We ran HSEsol on scheelite-type WCaO4 and found that its ε_∞ is 3.51. In experiments on it, the electronic permittivity is 3.65 (scheelite, in the basal plane).